crystal	space group	case	method	CBM effective mass [m_e]
Cd3ZnSe4	Pm	+0.8% uniaxial strain along [100]	DFT-PBEsol	0.06